{"compound": "Cu3Sn", "space_group": "#59", "system": "D0a structure, axes b < c < a, in shear on (010) along [001], other stresses relaxed", "method": "r2SCAN meta-GGA", "interatomic distance of the Cu-Cu neighbours stretched most by the load at 0% strain in shear [angstrom]": 2.606, "interatomic distance of the Cu-Cu neighbours stretched most by the load at 1.4% strain in shear [angstrom]": 2.626, "interatomic distance of the Cu-Cu neighbours stretched most by the load at 3.5% strain in shear [angstrom]": 2.662, "interatomic distance of the Cu-Cu neighbours stretched most by the load at 7% strain in shear [angstrom]": 2.740, "interatomic distance of the Cu-Cu neighbours stretched most by the load at 8.8% strain in shear [angstrom]": 2.790, "interatomic distance of the Cu-Cu neighbours stretched most by the load at 10.5% strain in shear [angstrom]": 2.844}